Computed values

| compound | space group | theory | V/N [Å³/atom] |
|---|---|---|---|
| Cs$_2$PuTa$_3$O$_{12}$ | R-3m, #166 | r²SCAN+U | 16 |
| Ca4SbTe3 | Pm-3m | r²SCAN+rVV10 | 32 |
| Sc$_4$MnZn | P-1, #2 | r²SCAN | 21 |
| Sc$_3$Mg$_2$Pd$_2$ | C2/m, #12 | r²SCAN | 21 |
| Pb$_2$P$_3$O$_{10}$ | Cm, #8 | r²SCAN | 13 |
| Rb4GaCl5 | I4 | r²SCAN+rVV10 | 33 |
| CeTb$_2$YN$_4$ | P2/m, #10 | r²SCAN | 15 |
| La$_4$Cd$_3$Tl | R-3m, #166 | r²SCAN | 31 |
| CuSc$_2$SbO$_6$ | R3, #146 | r²SCAN | 12 |
| C$_{10}$H$_{10}$CoN$_4$O$_4$ | P2$_1$/c, #14 | r²SCAN+rVV10 | 8 |
| C$_{14}$H$_{13}$AgF$_6$N$_5$P | P-1, #2 | r²SCAN+rVV10 | 10 |
| Sr$_{14}$Sn$_3$P$_{12}$ | R3, #146 | r²SCAN+rVV10 | 27 |
| K6EuBr8 | Fm-3m | r²SCAN+rVV10 | 37 |
| Y$_4$RuGe$_8$ | Pmm2, #25 | r²SCAN | 21 |
| Ba$_8$PdAu$_4$ | R-3m, #166 | r²SCAN | 45 |
| Rb$_2$TeF$_8$ | Imm2, #44 | r²SCAN | 17 |
| MgZr$_2$Pd$_9$ | P4/mmm, #123 | r²SCAN | 16 |
| La$_2$AcPuO$_8$ | P2/m, #10 | r²SCAN | 15 |
| SrPaMo$_2$O$_8$ | I-4, #82 | r²SCAN+U | 13 |
| YSc$_2$Pt | Cmcm, #63 | r²SCAN | 24 |
| Rb$_2$Mg$_5$P$_4$ | Cmcm, #63 | r²SCAN | 23 |
| Pd$_9$Zn$_2$Bi | P4/mmm, #123 | r²SCAN | 15 |
| In$_4$Sn$_2$Bi | R-3m, #166 | r²SCAN | 28 |
| Ba$_2$Pd$_3$Sn$_4$Bi | P-4m2, #115 | r²SCAN | 26 |
| Ba2Rh6SnAs | R-3 | r²SCAN | 21 |
| FrZnSbTe$_3$ | Cmcm, #63 | r²SCAN+rVV10 | 36 |
| Rb$_3$TbHo$_2$O$_6$ | C2/m, #12 | r²SCAN | 17 |
| TiRhCu$_2$ | I4/mmm, #139 | r²SCAN | 13 |
| Ba$_6$IrS$_2$Br$_3$ | C2/m, #12 | r²SCAN+rVV10 | 35 |
| C$_{14}$H$_{14}$O$_5$ | P-1, #2 | r²SCAN+rVV10 | 9 |
| Ba$_3$Ga$_2$Si$_2$ | Immm, #71 | r²SCAN | 31 |
| Cs$_3$Cu$_2$F$_7$ | I4/mmm, #139 | r²SCAN+U | 17 |